{"compound": "reaction 2 Ni(CH2CHCH2)Cp(g) + 101/14 Al(CH3)3(g) → Ni2Al3(s) + 2 Al(CH3)2Cp(g) + 31/14 AlCp(g) + 11/14 H2(g) + 88/7 CH4(g)", "method": "RPBE//rev-vdW-DF2", "remark": "this method missed its lab check, putting depositions too far uphill", "ZPE-uncorrected reaction energy (electronic energies only) [eV]": -7.81, "reaction Gibbs energy at 200 °C with all gaseous species at partial pressures of 1 bar [eV]": -10.77, "reaction Gibbs energy at 300 °C with all gaseous species at partial pressures of 1 bar [eV]": -11.37, "reaction Gibbs energy at 400 °C with all gaseous species at partial pressures of 1 bar [eV]": -11.94}
{"compound": "reaction CoCp(CO)2(g) + 5 O2(g) → Co(s) + 5 CO2(g) + 2 CO(g) + 5/2 H2(g)", "method": "optB88-vdW//rev-vdW-DF2", "remark": "this method missed its lab check, putting depositions too far uphill", "ZPE-uncorrected reaction energy (electronic energies only) [eV]": -18.79, "reaction Gibbs energy at 200 °C with all gaseous species at partial pressures of 1 bar [eV]": -21.17, "reaction Gibbs energy at 300 °C with all gaseous species at partial pressures of 1 bar [eV]": -21.59, "reaction Gibbs energy at 400 °C with all gaseous species at partial pressures of 1 bar [eV]": -22.01}
{"compound": "reaction NiCp2(g) + 10 HCOOH(g) → Ni(s) + 20 CO(g) + 15 H2(g)", "method": "r2SCAN+rVV10//rev-vdW-DF2", "remark": "this method missed its lab check, putting depositions too far uphill", "ZPE-uncorrected reaction energy (electronic energies only) [eV]": 24.81, "reaction Gibbs energy at 200 °C with all gaseous species at partial pressures of 1 bar [eV]": 4.97, "reaction Gibbs energy at 300 °C with all gaseous species at partial pressures of 1 bar [eV]": 1.66, "reaction Gibbs energy at 400 °C with all gaseous species at partial pressures of 1 bar [eV]": -1.67}
{"compound": "reaction Pt(CH3)3Cp(g) + 23 H2O2(g) → Pt(s) + 8 CO2(g) + 30 H2O(g)", "method": "rev-vdW-DF2", "remark": "this method missed its lab check, putting depositions too far uphill", "ZPE-uncorrected reaction energy (electronic energies only) [eV]": -72.61, "reaction Gibbs energy at 200 °C with all gaseous species at partial pressures of 1 bar [eV]": -81.81, "reaction Gibbs energy at 300 °C with all gaseous species at partial pressures of 1 bar [eV]": -83.64, "reaction Gibbs energy at 400 °C with all gaseous species at partial pressures of 1 bar [eV]": -85.42}
{"compound": "reaction Ti(C₆H₆)₂(g) + 2 SiH₃CH₃(g) → TiSi₂(s) + 2 C₆H₆(g) + 2 H₂(g) + 2 CH₄(g), per Ti(C₆H₆)₂ consumed", "method": "RPBE//rev-vdW-DF2", "remark": "this method missed its lab check, putting depositions too far uphill", "ZPE-uncorrected reaction energy (electronic energies only) [eV]": -2.66, "reaction Gibbs energy at 200 °C with all gaseous species at partial pressures of 1 bar [eV]": -4.14, "reaction Gibbs energy at 300 °C with all gaseous species at partial pressures of 1 bar [eV]": -4.46, "reaction Gibbs energy at 400 °C with all gaseous species at partial pressures of 1 bar [eV]": -4.77}
{"compound": "WCl₆/Al(CH₃)₃ process for W, WCl₆(g) + 3 Al(CH₃)₃(g) → W(s) + 3 Al(CH₃)Cl₂(g) + 3 C₂H₆(g)", "method": "RPBE//rev-vdW-DF2", "remark": "this method missed its lab check, putting depositions too far uphill", "ZPE-uncorrected reaction energy (electronic energies only) [eV]": -7.36, "reaction Gibbs energy at 200 °C with all gaseous species at partial pressures of 1 bar [eV]": -8.07, "reaction Gibbs energy at 300 °C with all gaseous species at partial pressures of 1 bar [eV]": -8.26, "reaction Gibbs energy at 400 °C with all gaseous species at partial pressures of 1 bar [eV]": -8.43}
{"compound": "reaction Ru(EtCp)(dmpd)(g) + 29/3 O3(g) → Ru(s) + 14 CO2(g) + 9 H2(g) + H2O(g)", "system": "dmpd: 2,4-dimethylpentadienyl", "method": "r2SCAN+rVV10//rev-vdW-DF2", "remark": "this method missed its lab check, putting depositions too far uphill", "ZPE-uncorrected reaction energy (electronic energies only) [eV]": -72.73, "reaction Gibbs energy at 200 °C with all gaseous species at partial pressures of 1 bar [eV]": -82.03, "reaction Gibbs energy at 300 °C with all gaseous species at partial pressures of 1 bar [eV]": -83.71, "reaction Gibbs energy at 400 °C with all gaseous species at partial pressures of 1 bar [eV]": -85.41}
{"compound": "reaction Ir(hfac)(CO)2(g) + 8 O3(g) + 5/2 H2(g) → Ir(s) + 5 CO2(g) + 2 CO(g) + 8 O2(g) + 6 HF(g)", "system": "hfac: hexafluoroacetylacetonate", "method": "rev-vdW-DF2", "remark": "this method missed its lab check, putting depositions too far uphill", "ZPE-uncorrected reaction energy (electronic energies only) [eV]": -28.65, "reaction Gibbs energy at 200 °C with all gaseous species at partial pressures of 1 bar [eV]": -35.27, "reaction Gibbs energy at 300 °C with all gaseous species at partial pressures of 1 bar [eV]": -36.69, "reaction Gibbs energy at 400 °C with all gaseous species at partial pressures of 1 bar [eV]": -38.09}
{"compound": "reaction Cu(hfac)(vtms)(g) + 7/2 N2O(g) → Cu(s) + vtms(g) + 5/4 CF4(g) + 7/4 CO2(g) + 2 CO(g) + 7/2 N2(g) + HF(g)", "system": "hfac: hexafluoroacetylacetonate, vtms: vinyltrimethylsilane, SiC5H12", "method": "RPBE//rev-vdW-DF2", "remark": "this method missed its lab check, putting depositions too far uphill", "ZPE-uncorrected reaction energy (electronic energies only) [eV]": -8.40, "reaction Gibbs energy at 200 °C with all gaseous species at partial pressures of 1 bar [eV]": -13.28, "reaction Gibbs energy at 300 °C with all gaseous species at partial pressures of 1 bar [eV]": -14.20, "reaction Gibbs energy at 400 °C with all gaseous species at partial pressures of 1 bar [eV]": -15.12}
{"compound": "reaction Co(Me-amd)2(g) + 2 SiH2I2(g) → CoSi2(s) + 2 C2H2(g) + 4 HCN(g) + 7 H2(g) + 2 I2(g)", "system": "Me-amd: N,N'-dimethylacetamidinate", "method": "r2SCAN+rVV10//rev-vdW-DF2", "remark": "this method missed its lab check, putting depositions too far uphill", "ZPE-uncorrected reaction energy (electronic energies only) [eV]": 13.70, "reaction Gibbs energy at 200 °C with all gaseous species at partial pressures of 1 bar [eV]": 4.59, "reaction Gibbs energy at 300 °C with all gaseous species at partial pressures of 1 bar [eV]": 3.03, "reaction Gibbs energy at 400 °C with all gaseous species at partial pressures of 1 bar [eV]": 1.46}